Simulation summary

According to DFT-r2SCAN, a neutral N vacancy (next to 1 Hf, 3 Ti and 2 Zr) in HfZrTi4N6 (C2/m) (24-atom cell, from the pure elements) has a formation energy of 3.20 eV.